- KNa2Sb (110) in Fm-3m, 5.4 Å film: DFT-HSE06 EA 1.98 eV; vs observed: KNa2Sb (Fm-3m): electron affinity 1 eV
- HgZn2SSe2 (010) in Cm, 4.0 Å film: DFT-PBEsol EA 3.78 eV
- PbGeI4 in C2/m, isolated sheet, 2 layers: DFT-r2SCAN EA 3.76 eV
- InAsF6 (11-20) in R-3, 11.4 Å film: DFT-HSE06 EA 3.34 eV
- tungsten difluoride dioxide, isolated sheet: HISS EA 9.01 eV
- Pb4CdS5 in I4/m, (001) surface, 11.7 Å film: TM EA 2.95 eV
- Sr2Pb (001) in Pnma, 10.1 Å film: HISS EA 2.44 eV
- MgPb4S2Se3 (11-20) in R3m, 4.2 Å film: DFT-r2SCAN (remark: doubtful: the cells may differ in a second way, such as a distortion that only some of them made, so their differences needn't come from the stated change) EA 2.86 eV
- Cs2SnBrI3 in Immm, (100) surface, 8.6 Å film: DFT-PBEsol EA 3.29 eV
- scandium(III) sulfide in P-3m1, isolated sheet, 2 layers: HSE06+D3 EA 4.83 eV
- CdZn2S2Te (11-20) in P3m1, 6.1 Å film: DFT-r2SCAN EA 3.65 eV
- Sb2SeTe2 in P-1, isolated sheet, 1 layer: rev-vdW-DF2 EA 4.64 eV
- BiAs3 (0001) in R-3m, 3.7 Å film: WC EA 4.45 eV
- RbK2NbO4 (100) in I-42m, 5.9 Å film: DFT-HSE06 EA 0.96 eV
- Sr2ZnO2I2, isolated sheet: DFT-PBEsol EA 3.49 eV
- In6P5As (100) in C2, 12.5 Å film: HISS EA 3.84 eV
- CuIn2Se3Cl (010) in Cm, 4.1 Å film: DFT-PBEsol EA 4.47 eV
- Hf2SnS5Se in Cm, sheet, 2 layers: HISS (remark: doubtful) EA 5.43 eV
- lithium azide (LiN3), (010) face, 6.6 Å film: DFT-r2SCAN EA 1.71 eV
- Cd4HgS4Se (010) in Cm, 8.3 Å film: DFT-r2SCAN EA 4.35 eV
- Sr2Zr3O8 in C2/m, (110) surface, 11.2 Å film: DFT (LDA) EA 1.75 eV
- InTaO3 (100) in C2/m, 9.5 Å film: DFT (LDA) EA 4.56 eV
- RbHgBr3 in C2/m, (110) surface, 8.3 Å film: rSCAN EA 3.94 eV
- CaYSe2F in P4/nmm, (100) surface, 7.9 Å film: DFT-PBEsol EA 3.92 eV